Computed values

| Compound | Space group | Method | Result |
|---|---|---|---|
| KTl₂CeCl₆ | P2₁/c | r2SCAN+U shifted to the HSE06 gap | refractive index at 589 nm (at 18° from c) 1.70; refractive index at 589 nm (at 15° from a) 1.72; refractive index at 589 nm (along b) 1.72 |
| CaMnGeO₄ | Pnma | r2SCAN+U shifted to the HSE06 gap | refractive index at 589 nm (along a) 1.77; refractive index at 589 nm (along b) 1.80; refractive index at 589 nm (along c) 1.84 |